DFT results

| compound | symmetry | system | method | surface energy per unit area [J/m^2] |
|---|---|---|---|---|
| CsPt2P2 | No. 12 | (110) slab | DFT (r2SCAN) | 0.37 |
| Mn4RuAl5 | No. 83 | (110) slab | DFT (r2SCAN) | 2.02 |